Simulation summary

The reaction SiH2Cl2(g) → SiH2Cl* + Cl* (dissociative adsorption; the two halves go to the two atoms of one dimer) at whichever two nearby dimer atoms give the lowest path (bare Si and bare Si) on adsorbate-free Si(001)-(2×1) strained biaxially by +1.5% in the surface plane (2.44 nm² cell) was studied in RPBE//r2SCAN+rVV10 (remark: not checked against measurements), where its adsorption energy before reaction (negative if bound) equals 0.12 eV and its reaction energy (from the separated reactants to the product) equals -1.59 eV.
The reaction O-Ta(NMe2)4* + H → O-Ta(NMe2)3(NMeCH2)* + H2 (hydrogen abstraction by a radical; following O-H* + Ta(NMe2)5 → O-Ta(NMe2)4* + HNMe2; the grafted Ta is bonded to one O of the surface) on alpha-cristobalite SiO2 (101) surface, single silanol coverage 4.9 /nm² (1.63 nm² cell) was studied in rev-vdW-DF2//r2SCAN+rVV10 (remark: not checked against measurements), where its adsorption energy before reaction (negative if bound) equals -0.12 eV, its reaction energy (from the separated reactants to the separated products) equals -0.96 eV, its reaction energy (from the separated reactants to the adsorbed products, before desorption) equals -0.99 eV and its desorption energy of the gaseous product equals 0.03 eV.
Within ωB97M-V//r2SCAN+rVV10 with a CCSD(T) cluster correction, the reaction SiH4(g) + H* → SiH3* + H2(g) (exchange with a surface group; the molecule's Si atom gives one of its own H atoms to the leaving group, and takes the surface's) at a surface Si atom on H-terminated Si0.5Ge0.5(001)-(2×1) at the in-plane lattice parameter of Si (−2.0% strain) (2.36 nm² cell) (remark: not checked against measurements; one random arrangement of the alloy) is found to have an adsorption energy before reaction (negative if bound) of -0.26 eV, a reaction energy (from the separated reactants to the separated products) of -0.14 eV, a reaction energy (from the separated reactants to the adsorbed products, before desorption) of -0.19 eV and a desorption energy of the gaseous product of 0.05 eV.
The reaction AsH3(g) → AsH2* + H* (dissociative adsorption) at the two atoms of one dimer (bare Ge and bare Ge) on otherwise chlorine-terminated Ge(001) 2x1 surface (2.56 nm² cell) was studied in HSE06-D3(BJ)//r2SCAN+rVV10 with a ωB97M-V cluster correction (remark: not checked against measurements), where its adsorption energy before reaction (negative if bound) equals -1.35 eV and its reaction energy (from the separated reactants to the product) equals -2.04 eV.
Within HSE06-D3(BJ)//r2SCAN+rVV10, the reaction SiH4(g) + H* → SiH3* + H2(g) (exchange with a surface group; the molecule's Si atom gives one of its own H atoms to the leaving group, and takes the surface's) at a surface C atom at a step's edge on H-covered 4H-SiC(0001) with bilayer steps (2.62 nm² cell) (remark: not checked against measurements) is found to have an adsorption energy before reaction (negative if bound) of -0.30 eV, a reaction energy (from the separated reactants to the separated products) of 0.23 eV, a reaction energy (from the separated reactants to the adsorbed products, before desorption) of 0.19 eV and a desorption energy of the gaseous product of 0.04 eV.